Simulation summary

Within HSE, the (Ga_Si + Al_Si) complex in alpha-quartz SiO2 (remark: the host may rearrange around Al_Si–Ga_Si(+1)) is found to have an E_bind (Fermi energy at the valence band edge, positive = bound) of 0.60 eV. Within HSE, the (V_O + Mg_Zr) complex in baddeleyite (ZrO2) (remark: the host may rearrange around Mg_Zr–v_O(+2); the host may rearrange around Mg_Zr(+2)) is found to have an E_bind (Fermi level at the host's own trapped hole's level, positive = bound) of 0.41 eV. Within r²SCAN, the (F_O + As_Ge) complex in rutile GeO2 is found to have an E_bind ((As_Ge-F_O)⁺² formed from As_Ge⁺¹ + F_O⁺¹, positive = bound) of -0.56 eV and an E_bind ((As_Ge-F_O)⁰ formed from As_Ge⁻¹ + F_O⁺¹, positive = bound) of 1.22 eV. Ge on Si's site next to a vacancy of Si in diamond cubic Si (Fd-3m) was studied in HSE (remark: the host may rearrange around Ge_Si–v_Si(-2); the host may rearrange around v_Si(-2)), where its E_bind (Fermi energy at the conduction band edge, positive = bound) equals 0.18 eV. The (Ti_Ga + Ge_Ga) complex in beta-Ga2O3 was studied in HSE, where its E_bind ((Ge_Ga-Ti_Ga)⁺² formed from Ge_Ga⁺¹ + Ti_Ga⁺¹, positive = bound) equals -0.30 eV and its E_bind ((Ge_Ga-Ti_Ga)⁺¹ formed from Ge_Ga⁺¹ + Ti_Ga⁰, positive = bound) equals 0.04 eV. The (Ta_Hf + Sr_Hf) complex in polar orthorhombic HfO2 (Pca2_1) was studied in r²SCAN (remark: Sr_Hf–Ta_Hf(-7) may not be converged; some electrons of Sr_Hf–Ta_Hf(-7) may be the host's own; some electrons of Ta_Hf(-5) may be the host's own; Ta_Hf(-5) may not be converged), where its E_bind ((Sr_Hf-Ta_Hf)⁻⁷ formed from Sr_Hf⁻² + Ta_Hf⁻⁵, positive = bound) equals -1.13 eV. Within HSE, the (V_Si + B_C) complex in 3C-SiC (remark: B_C–v_Si(-1) can rearrange into a lower defect; v_Si can rearrange into a lower defect) is found to have an E_bind (Fermi energy at the conduction band edge, positive = bound) of 0.59 eV. Within r²SCAN, the (H_i + V_La) complex in A-La2O3 (remark: the host may rearrange around v_La–H_i(0); the host may rearrange around v_La(-1)) is found to have an E_bind ((V_La-H_i)⁰ formed from V_La⁻¹ + H_i⁺¹, positive = bound) of 1.34 eV. Within HSE, the (W_In + Li_Zn) complex in Ga1 In1 O4 Zn1 (P2/m) (ordered mixed crystal) (remark: W_In(+3) may not be converged) is found to have an E_bind ((Li_Zn-W_In)⁺² formed from Li_Zn⁻¹ + W_In⁺³, positive = bound) of 1.04 eV. Ge on Al's site next to Hf on Al's site in wurtzite AlN (P63mc) was studied in HSE, where its E_bind (Fermi energy at the valence band edge, positive = bound) equals -0.56 eV, its E_bind (Fermi energy at mid-gap, positive = bound) equals -0.56 eV, its E_bind (Fermi energy at the conduction band edge, positive = bound) equals 1.46 eV and its E_bind (neutral defects, positive = bound) equals 1.79 eV. Within r²SCAN, the (N_O + Mg_Al) complex in alpha-Al2O3 is found to have an E_bind ((Mg_Al-N_O)⁺³ formed from Mg_Al⁰ + N_O⁺³, positive = bound) of 1.67 eV, an E_bind ((Mg_Al-N_O)⁺² formed from Mg_Al⁻¹ + N_O⁺³, positive = bound) of 1.74 eV, an E_bind ((Mg_Al-N_O)⁺¹ formed from Mg_Al⁻¹ + N_O⁺², positive = bound) of 1.16 eV, an E_bind ((Mg_Al-N_O)⁰ formed from Mg_Al⁻¹ + N_O⁺¹, positive = bound) of 0.69 eV and an E_bind ((Mg_Al-N_O)⁻¹ formed from Mg_Al⁻¹ + N_O⁰, positive = bound) of 0.01 eV. A vacancy of Hf next to a vacancy of O in HfZrO4 (Pc) (an ordered alloy) was studied in r²SCAN (remark: v_Hf can rearrange into a lower defect), where its E_bind ((V_Hf-V_O)⁻² formed from V_Hf⁻⁴ + V_O⁺², positive = bound) equals 2.94 eV and its E_bind ((V_Hf-V_O)⁻³ formed from V_Hf⁻⁴ + V_O⁺¹, positive = bound) equals 1.75 eV. Within HSE, Al on Si's site next to Al on Si's site in ZrSiO4 (I41/amd) is found to have an E_bind (Fermi energy at mid-gap, positive = bound) of -0.23 eV, an E_bind (Fermi level at the host's own trapped electron's level, positive = bound) of -0.23 eV and an E_bind (neutral defects, positive = bound) of 0.88 eV. Zr on Y's site next to a vacancy of Y in cubic Y2O3 (Ia-3) was studied in r²SCAN (remark: the host may rearrange around Zr_Y–v_Y(+1)), where its E_bind ((Zr_Y-V_Y)⁺¹ formed from Zr_Y⁺¹ + V_Y⁰, positive = bound) equals 0.35 eV.